V2W2Mo3 [C2/m, No. 12]
functional: r2SCAN meta-GGA
V 3d PDOS at EF (states/eV/V atom): 0.61
W 5d PDOS at EF (states/eV/W atom): 0.29
Mo 4d PDOS at EF (states/eV/Mo atom): 0.32

ordered Hf0.5Ti1.5Pd [P4mm, No. 99]
functional: r2SCAN meta-GGA
distance between the nearest titanium and palladium atoms: 2.72 angstrom
distance between the nearest hafnium and palladium atoms: 2.88 angstrom